Calculated properties

* P, substitutional Ge in a sheet, 1 in 32: DFT-r2SCAN conduction band minimum below the vacuum level 5.18 eV
* MnTe₂ in Pa3̄, Bi substitutional on Te, 12.5% Bi: DFT-PBE DOS within ~0.4 eV of EF 0.662 states/eV per atom, spin polarization around the Fermi energy -18.62 %, net spin magnetization integrated over the cell 13.45 μB, max. atomic spin moment ms 3.587 μB